Computed values

At the r2SCAN level, a neutral Co-on-Pd antisite (Co_Pd) in Co2Pd in P-62m (in the palladium-rich limit, using a cell of 36 atoms) shows a formation energy of -0.13 eV.

At the HSE06 level, Sb substituting for P (5-fold site) in La2Ir4CuP3 in P-4m2 (1 in 9) (remark: doubtful: it includes the strain energy of another functional's geometry) shows an energy of substitution of 1.07 eV.